DFT results

| Compound | Symmetry | System | Functional | Remark | Magnetization M [Bohr magnetons per atom] |
|---|---|---|---|---|---|
| TaMnIrNi | No. 47 | - | PBEsol+SOC | - | 0.44 |
| RuCo₃ | No. 123 | same cell size and shape as MnCo₃ | LDA | - | 1.11 |
| CrAu2 | I4/mmm | +1.2% uniaxial strain along [001] | PBEsol | - | 0.00 |
| Mn2CrSi | I4/mmm | - | PBEsol+SOC | doubtful | 0.28 |
| Ag₂MnWO₆ | No. 146 | - | PBE0-1/3 | - | 0.30 |
| FeCo₃Pt | No. 11 | +0.75% (001) biaxial strain | HSE06 | - | 1.91 |
| Ni9AuPb2 | P4/mmm | - | r²SCAN | - | 0.22 |
| ZnCo2CrO6 | R3 | on the lattice of ZnMn2CrO6 | TM | - | 0.20 |
| strontium nickel niobate (Sr₃NiNb₂O₉) | No. 164 | - | r2SCAN-L | - | 0.13 |
| D019 MoCo₃ | No. 194 | uniaxially strained by -3% along [11̄00] | TM | - | 0.27 |
| ScMnIr₄ | No. 216 | same cell size and shape as ScMnNi₄ | PBEsol | - | 0.66 |
| TiFe2In | P4/mmm | spins up-up-down-down | LDA | - | 0.00 |
| V2AlB2 | Cmmm | on the lattice of Mn2AlB2 | v2-sregTM | - | 0.15 |
| Cu₂MnSbS₄ | No. 42 | all spins aligned parallel | HSE06 | - | 0.53 |
| Fe₇Sn | No. 139 | same cell size and shape as Fe₇Ge | PBEsol | doubtful | 0.84 |
| CoAu₅ | No. 65 | - | LDA | not the ground state | 0.26 |
| TaVSi₃C₅ | No. 8 | - | r²SCAN | - | 0.07 |
| CuAs₂O₆ | No. 2 | - | LMBJ | - | 0.11 |
| TiCoGe | No. 189 | uniaxially strained by +0.8% along [0001] | r²SCAN | - | 0.15 |
| Li2MnCl4 | I-42m | +0.8% biaxial strain in the (001) plane | LDA | - | 0.71 |
| Ni₄Sn | No. 166 | same cell size and shape as Cu₄Sn | PBEsol | - | 0.37 |
| CrGeO₄ | No. 113 | - | vdW-DF-cx | - | 0.33 |
| C₄H₁₂Br₄FeAs | No. 216 | P = 3 GPa | HSE06+D3 | - | 0.23 |
| VReFe₄ | No. 216 | -1% (001) biaxial strain | PBEsol | - | 0.56 |